First-principles data

Crystal	Case	Functional	Remark	Result
Ru(PF3)* → Ru* + PF3* on the Ru(0001) surface	-	harmonic transition-state theory on rev-vdW-DF2	this method missed its lab check on barriers; a bond is so stretched that an adsorbate may be little more than its pieces; a ligand is bound by another atom than usual	log10 of the forward rate constant in s⁻¹ (200 °C) 8.1; log10 of the forward rate constant in s⁻¹ (300 °C) 8.9; log10 of the forward rate constant in s⁻¹ (400 °C) 9.5
dissociation of adsorbed CO into C and O adatoms on Mo(110) with 8.9 preadsorbed C atoms per nm²	1.12 nm² surface supercell	harmonic transition-state theory on rev-vdW-DF2	this method missed its lab check on clean surfaces' barriers; the surface itself rearranges; the layer rearranges into a higher form than its reference, and a lower one may exist; the layer has a lower arrangement that the search missed; may include a further rebuilding of the surface	log10 of the forward rate constant in s⁻¹ (200 °C) 5.1; log10 of the forward rate constant in s⁻¹ (300 °C) 6.5; log10 of the forward rate constant in s⁻¹ (400 °C) 7.4; log10 of the backward rate constant in s⁻¹ (300 °C, per site at unit coverages) -7.8